Computed values

According to DFT (r2SCAN), SnGe2SiTe4S4 [No. 3] has an E_f of -0.27 eV atom⁻¹.

According to DFT (LDA), LiLuSTe [No. 156] (remark: doubtful: it includes the strain energy of another functional's geometry) has an E_f of -1.54 eV atom⁻¹.

At the DFT (r2SCAN) level, TaNb3Mo4 [P2/m] shows an E_f of -0.09 eV atom⁻¹.

At the MACE-MPA-0 (machine-learned potential) level, Ca3Cu7Mg2 [No. 166] shows an E_f of -0.10 eV atom⁻¹.

At the DFT (LDA) level, Cu2SiSSe2 [No. 36] (remark: doubtful: it includes the strain energy of another functional's geometry) shows an E_f of -0.34 eV atom⁻¹.

At the N12 level, Ni5Ag3 [Cmmm] shows an E_f of 0.24 eV atom⁻¹.

At the hybrid DFT (HSE06) level, Pt5PdCu6 [No. 10] (remark: doubtful: it includes the strain energy of another functional's geometry) shows an E_f of -0.18 eV atom⁻¹.

According to PET-MAD-S 1.6 (machine-learned potential), Ba3IrC3N3 [P63/m] has an E_f of -0.83 eV atom⁻¹.

At the r2SCAN+D4 level, InSb3Te6 [Pm] (remark: doubtful: it includes the strain energy of another functional's geometry) shows an E_f of -0.20 eV atom⁻¹.

At the r2SCAN+D3(BJ) level, In2Sb2Se3Te3 [No. 12] shows an E_f of -0.33 eV atom⁻¹.

At the DFT (r2SCAN) level, Cu5Ge [Cmmm] shows an E_f of 0.02 eV atom⁻¹.

According to r2SCAN+rVV10, La3NiInS7 [P63] (remark: not the ground state) has an E_f of -1.90 eV atom⁻¹.